Computed values

Within HSE06 hybrid DFT, KDyO2 (R-3m, no. 166) (remark: 4f levels left out) is found to have a calculated band gap of 5.52 eV.

The (113) face of LaMg6Ga2 (P4/mmm, no. 123) was studied in r2SCAN meta-GGA, where its surface energy equals 0.90 J/m2.

double perovskite Sr2CuTeO6 was studied in r2SCAN+U, where its formation energy equals -2.12 eV/atom.

Within r2SCAN meta-GGA, YPd2Bi (Fm-3m) is found to have a density of 10.36 g/cm³, an energy above competing phases of 107 meV/atom, a cohesive energy of 4.41 eV/atom and a states at Fermi level of 0.27 per eV per atom.

Pd4SnAs (P21/m) was studied in r2SCAN meta-GGA, where its shear modulus equals 19 GPa and its Young's modulus equals 55 GPa.

Within revTPSS, α-Ca is found to have a density of 1.59 g/cm³ and a states at Fermi level of 1.38 per eV per atom. As measured, it has a density of 1550 kg/m³ (α fcc, 298 K).

The (102) face of YMoC2 (Pnma, no. 62) was studied in GGA-PBEsol, where its work function equals 3.43 eV.

Within r2SCAN, against HSE06's band edges, interstitial N in PdSi64 (P-43m) is found to have a defect's donor level, below the conduction-band bottom of 0.13 eV and a defect's deepest level, from the nearer band edge of 0.13 eV.